Simulation summary

the (110) Sc$_{4}$Y$_{5}$Mg surface (P4/mmm, no. 123) (film 9.7 angstroms in thickness) was studied in PBEsol, where its average nearest-neighbour interatomic distance equals 3.203 Å, its vertical distance between the film's topmost and bottommost nuclei equals 7.294 Å and its minimum distance between any two atoms equals 3.144 Å.